First-principles data

formula, space group, system, theory, remark, result
tetragonal ordered CdTe0.5Se0.5, #99, -, rev-vdW-DF2, doubtful, electronic DOS in a window of about ±0.4 eV centered on the Fermi energy 0.293 states/eV per atom
Ga2B3N3P2, Cm, -, PET-OMat-S (machine-learned potential), -, lowest zone-center optical phonon frequency (negative if imaginary) -210.8 cm^-1
Ta2VMn, P2/m, -, PBE, without LO-TO splitting, highest-frequency Γ mode without LO–TO splitting 260 cm^-1
orthorhombic cadmium indium selenide (CdIn2Se4), #39, using the ZnIn2Se4 cell parameters, PBEsol, doubtful, hole eff. mass (directional harmonic avg.) 0.170 m0
ZrSnS4, -, "sheet, +0.8% uniaxial strain in its plane, at right angles to a shortest lattice vector", HSE06@PBE, -, valence band maximum below the vacuum level 7.19 eV
trigonal AlGa2N3, #156, -, PBE, -, unit cell dimension a 3.188 Å; c-axis lattice parameter 15.52 Å; crystallographic density D_x 5.068 g/cc; average nearest-neighbor distance ⟨d_NN⟩ 1.936 Å; shortest center-to-vertex distance in the Ga coordination polyhedron 1.953 Å; distance from Ga to its farthest first-shell neighbor 1.985 Å
orthorhombic PtFeSr, #74, -, SevenNet-0 (machine-learned potential), -, mean atomic volume 19.4 A^3/atom
InGaMgO4, R3m, -, HSEsol, -, calculated electronic band gap 3.37 eV